Computed values

transition state of the gas-phase oxidative addition CuCp + HCl → CuHCpCl, triplet path by ωB97X-D3(BJ) => length of the breaking Cl–H bond 1.49 Å, bond order (Mayer) of the Cl–H bond undergoing cleavage 0.54, distance between the Cu and Cl atoms of the bond being made 2.88 Å, Mayer bond order (MBO) of the Cu–Cl bond being formed 0.28, distance between the Cu and H atoms of the bond being made 1.75 Å, Mayer bond order (MBO) of the Cu–H bond being formed 0.42